First-principles data

We ran r2SCAN+rVV10 on antipolar orthorhombic (Pbca) HfO2 with La on 12.5% of the cation sites and compensating vacancies on 3.12% of the O sites (clamped to the polar phase's (001) plane at -2% biaxial strain, in its own lowest orientation, one quasi-random Hf28La4O62 cell) and found that its La effective coordination number is 6.9, its mean bond distance of La to its bonded neighbours is 2.416 Å, its Hf effective coordination number is 6.5, its mean bond distance of Hf to its bonded neighbours is 2.125 Å, its O effective coordination number is 3.2 and its mean bond distance of O to its bonded neighbours is 2.136 Å.